We ran r²SCAN on interstitial Ta in diamond cubic Si in Fd-3m (net spin 2 μB at charge +1 and 1 μB at charge 0) (remark: the spin is unsure; such values missed their lab check) and found that its ΔE$_{rel}$ at q = +1, initial geometry q = 0 is 0.07 eV, its Huang–Rhys factor S for relaxation in charge state +1 from the geometry of charge state 0 is 2.9, its effective harmonic phonon energy of the q = +1 potential energy curve in the +1/0 configuration coordinate diagram is 24 meV, its ΔE$_{rel}$ at q = 0, initial geometry q = +1 is 0.07 eV, its Huang–Rhys factor S for relaxation in charge state 0 from the geometry of charge state +1 is 2.8 and its effective harmonic phonon energy of the q = 0 potential energy curve in the +1/0 configuration coordinate diagram is 24 meV. We ran HSE06 on a Si vacancy defect (Vac$_{\mathrm{Si}}$) in sinoite (Si$_{2}$N$_{2}$O) (net spin 0 μB at charge -2 and 1 μB at charge -3, in a metastable form at charge -3) (remark: a lower electronic state was found; such values missed their lab check) and found that its ΔE$_{rel}$ at q = -2, initial geometry q = -3 is 2.52 eV and its ΔE$_{rel}$ at q = -3, initial geometry q = -2 is 3.47 eV. We ran DD-r²SCAN on a vacancy of C in 4H-SiC in P63mc (on the quasi-cubic site of C, net spin 1 μB at charge +1 and 0 μB at charge 0, in a metastable form at charge 0) (remark: a lower electronic state was found; such values missed their lab check) and found that its ΔE$_{rel}$ at q = +1, initial geometry q = 0 is 0.74 eV, its Huang–Rhys factor S for relaxation in charge state +1 from the geometry of charge state 0 is 17, its effective harmonic phonon energy of the q = +1 potential energy curve in the +1/0 configuration coordinate diagram is 40 meV, its ΔE$_{rel}$ at q = 0, initial geometry q = +1 is 0.68 eV, its Huang–Rhys factor S for relaxation in charge state 0 from the geometry of charge state +1 is 15 and its effective harmonic phonon energy of the q = 0 potential energy curve in the +1/0 configuration coordinate diagram is 41 meV. We ran r²SCAN on a S dopant on an O site (S$_{\mathrm{O}}$) in monoclinic HfO$_{2}$ in P2$_{1}$/c (on the O site with 3 Hf neighbours at a mean 2.08 Å, net spin 0 μB at charge +8 and 1 μB at charge +7) (remark: it has rearranged away from the named sites; the same atoms are lower as another defect; one charge is never the lowest (negative U); an unsure charge correction; from an extrapolated curve; such values missed their lab check) and found that its ΔE$_{rel}$ at q = +8, initial geometry q = +7 is 3.26 eV.